First-principles data

LDA predicts that the point defect Te(S) (site 2 of 3) in a sheet of Pt₂HfS₃Se₃ (1 in 9) has an IP of 5.55 eV.
r2SCAN predicts that a CdAg₂SiS₃Se(010) slab (space group #8) (7.8 Å film) has an IP of 6.22 eV.
HISS gives a GaRbPH(112̄0) slab (space group #156) (5.9 Å film) an IP of 4.08 eV.
rVV10 gives a 2D sheet of SnGeO₃ (space group #148) (1 layer) an IP of 5.66 eV.